First-principles data

revPBE gives Au2HfAl [Fm-3m, cubic] an energy of formation of -0.49 eV per atom.